Calculated properties

Q: What does r2SCAN+rVV10 give for C₇H₆O₃S (space group P2₁/c)?
A: The effective hole mass parallel to b is 2.0 m_e.

Q: What does DFT (r2SCAN) give for InLaPO (space group R3̄m)?
A: The ab-plane hole mass is 3.6 m_e and the c-axis hole mass mh,c is 0.83 m_e.

Q: What does r2SCAN+rVV10 give for Sr6BiSb2As (space group P21/c)?
A: The c-axis hole mass mh,c is 1.1 m_e, the effective hole mass parallel to b is 2.9 m_e and the effective mass of holes normal to the (100) plane is 4.1 m_e.

Task: estimate the DFT (r2SCAN) result for lanthanum oxyfluoride (LaOF) (space group Pnma).
Answer: effective hole mass parallel to b 2.6 m_e, mh* along a 3.0 m_e and c-axis hole mass mh,c 11 m_e